{"compound": "CsRb2Au3Sb2", "space_group": "R-3m", "system": "lattice parameters set to CsRb2Au3As2 values", "method": "r2SCAN", "mean distance to the closest neighbouring atom [angstrom]": 2.969, "mean bond length between the Sb site and its 3 nearest neighbours [angstrom]": 2.644}
{"compound": "Ga4NP2As", "space_group": "R3m", "method": "LDA", "cell volume per atom [A^3/atom]": 18.1}